First-principles data

We ran DFT-r2SCAN on Ba on C's site in C (Fd-3m) (charge +2, 2 unpaired electrons) and found that its Ba displacement from the ideal lattice site is 0.02 Å.